compound; symmetry; method; result
GeSeBr; C2/m; r2SCAN+rVV10 shifted to the HSE06 gap; "calculated E_onset − Eg 0.08 eV; E_onset (direct absorption, α = 10/μm) 3.17 eV; direct absorption coefficient at 589 nm 0.00 per μm; limiting efficiency of a 0.5-micrometre-thick solar cell based on the direct absorption spectrum 14.9 %"
Ga2Ni9Co; P4/mmm; DFT-r2SCAN; ΔEf -0.18 eV atom⁻¹
UAg2O2F4; C2/m; DFT-r2SCAN; "distance between the nearest uranium and oxygen atoms 1.82 angstrom; distance between the nearest uranium and fluorine atoms 2.23 angstrom; distance between the nearest silver and oxygen atoms 2.37 angstrom"
Ti3RuTe6; R-3; DFT-r2SCAN; "shear elastic modulus 42.4 GPa; Young's modulus E 101 GPa; Poisson's ratio ν 0.20; density 6.86 g/cm^3; bulk modulus under hydrostatic loading 55.3 GPa; universal anisotropy index A^U 0.54"
beta-CuH4P2O4; -; r2SCAN+rVV10; "energy above the ground-state hull 176 meV per atom; cohesive energy Ec 3.95 eV atom⁻¹; density 2.84 g/cm^3"
Sc4AsTe2S; P2/m; DFT-r2SCAN; "occupation n_5s per Te atom 1.7; normalized first moment of the occupied Te 5s projected density of states about EF -12.39 eV; occupation n_5p per Te atom 4.7; normalized first moment of the occupied Te 5p projected density of states about EF -3.98 eV; occupation n_3p per S atom 4.8; normalized first moment of the occupied S 3p projected density of states about EF -5.63 eV"
InTl3Br4; I4/mmm; r2SCAN+rVV10; "distance between the nearest indium and bromine atoms 3.28 angstrom; distance between the nearest thallium and bromine atoms 3.29 angstrom"
GaRu2Ge; P4/mmm; DFT-r2SCAN; "Ga NQCC (absolute value) 7.22 MHz; highest-frequency Ga NQR line 3.61 MHz; principal component of the electric field gradient at the germanium site 1.91 ×10²¹ V/m²; Ge quadrupolar asymmetry parameter ηQ 0.00; Ge NQCC (absolute value) 9.06 MHz; highest-frequency Ge NQR line 1.51 MHz"